Simulation summary

Task: estimate the DFT-r2SCAN result for CaAu2O4 (I41/a).
Answer: crystal density 9.09 g/cm^3, ΔE vs. competing phases -215 meV per atom and cohesive energy 4.14 eV atom⁻¹

Q: What does DFT-r2SCAN give for Al4Sb2O9 (P321)?
A: The magnetization M is 0.00 μB per atom.

Task: estimate the DFT-PBEsol result for LiMg4Sn2 (P4/mmm).
Answer: incompressibility 40 GPa

Task: estimate the DFT-r2SCAN result for PbLaO2Cl (I4mm) (remark: without LO-TO splitting).
Answer: highest Γ-point phonon frequency 447 cm^-1

Q: What does DFT-r2SCAN give for AgAlS2 (R-3m)?
A: The ΔHf is -0.86 eV atom⁻¹.

Task: estimate the DFT-HSE06 result for CoGaCrS4 (P3m1).
Answer: theoretical Eg^dir 0.45 eV

Q: What does r²SCAN+rVV10 give for Sc2CoCu (P4/mmm)?
A: The crystal density is 5.47 g/cm^3, the cohesive energy is 4.68 eV atom⁻¹ and the DOS at EF is 0.509 per eV per atom.

Task: estimate the the learned potential PET-MAD, at its own relaxed structure and not DFT's result for ScZrCN (R3m).
Answer: equilibrium volume predicted by a machine-learned interatomic potential 12.35 Å3/atom, MLIP formation energy (MLIP-relaxed structures) -1.489 eV atom⁻¹ and ΔE_MLIP vs. competing phases (all phases MLIP-relaxed) 115 meV per atom